{"formula": "Pm-3m BaZrO3(100) on P42/m PdS(001)", "xc": "r2SCAN+rVV10 with HSE06 band edges", "band offset VBM(BaZrO3) − VBM(PdS) [eV]": -1.23, "band offset CBM(BaZrO3) − CBM(PdS) [eV]": 2.57}